According to r²SCAN, Sn2Ag2Ba (I4/mmm) has a magnetic moment per atom of 0.00 μB per atom.

At the r²SCAN level, chalcopyrite GaAgS2 (I-42d) shows a magnetic moment per atom of 0.00 μB per atom.

According to r²SCAN+rVV10, InScS2 (R-3m) has a magnetic moment per atom of 0.00 μB per atom.

At the r²SCAN+rVV10 level, LaTlSe2 (R-3m) shows a magnetic moment per atom of 0.00 μB per atom.

According to r²SCAN, defect stannite Ga2ZnSe4 has a magnetic moment per atom of 0.00 μB per atom.

According to r²SCAN+rVV10, Sr2SbCl (R-3m) has a magnetic moment per atom of 0.00 μB per atom.

According to r²SCAN+rVV10, AgIn2S3I (Cm) has a magnetic moment per atom of 0.00 μB per atom.

According to r²SCAN+rVV10, Ba2BiI (R-3m) has a magnetic moment per atom of 0.00 μB per atom.